{"compound": "LiCaBi", "space_group": "Pnma", "method": "r2SCAN+rVV10", "ρ [g cm⁻³]": 5.53, "energy relative to competing phases [meV per atom]": -85, "energy of cohesion [eV atom⁻¹]": 3.10}